GaCo2Ge in Fm-3m (+2.25% strain along the [111] axis, no transverse cell relaxation) was studied in SCAN, where its density of states N(E) averaged over approximately EF ± 0.2 eV equals 0.326 states/eV per atom, its Fermi velocity averaged over the Fermi surface equals 6.074 10⁵ m/s, its spin polarisation in the vicinity of the Fermi level equals 19.15 %, its highest spin magnetic moment among all atomic sites equals 0.843 μ_B, its elastic strain energy equals 3.777 meV/atom and its σ_uniaxial (tensile > 0) equals 4.827 GPa.
Within PBEsol, ZnPd2MgSr in I-4m2 is found to have a K0 of 71 GPa.
Within HSE06, CuZn2Y2 in C2/m (using the La2Zn2Cu cell parameters) is found to have a theoretical VBM–CBM gap of 0.0 eV.
Within r2SCAN+rVV10, WSn2HfSe8 in P3m1 is found to have a crystal density of 6.907 g/cc, a mean NN distance of 2.656 Å, a unit cell dimension a of 3.708 Å, a unit-cell parameter c of 24.86 Å and an average distance from the W site to its 6 nearest neighbors of 2.602 Å.
TaZrC2 in P-3m1 was studied in vdW-DF-cx, where its density of states N(E) averaged over approximately EF ± 0.4 eV equals 0.256 states/eV per atom.
Within PBEsol, Al2Ni in Fm-3m is found to have a heat of formation of -0.4 eV/atom.
Within PBEsol, IrNi7 in Fm-3m is found to have an atomic volume of 11 Å^3/atom.
pseudobrookite-type TiSc2O5 ((001)-plane biaxial strain: +2.4%, cell clamped out of plane) was studied in PBEsol, where its elastic strain energy equals 16.74 meV/atom and its average in-plane stress (tensile positive) equals 8.871 GPa.